Calculated properties

Formula & Method & Remark & Adsorption energy from the free atom (negative if bound) [eV] \\
\hline
isolated Ni_ad on Ti(0001) (biaxial tension, ε = 1.5%) & GGA-PBEsol & the same calculation in r2SCAN+rVV10 missed its lab check on metal adatoms; the adatom is metastable, as it's lower once it enters or rearranges the surface & -5.581 \\
isolated Ti atom on a single MoTe$_{2}$ layer & rev-vdW-DF2 & the same calculation in r2SCAN+rVV10 missed its lab check on metal adatoms; a closer site of lower spin may have been missed & -2.021 \\
single F adatom on the Ag(100) surface & GGA-PBEsol & not checked against measurements & -3.981 \\
single Co adatom on the Ru_0.75Ga_0.25 top layer of Ru(0001) & r2SCAN+rVV10 & this method missed its lab check on metal adatoms; the slab's magnetism may be an artefact; the added element's arrangement is assumed & -3.729 \\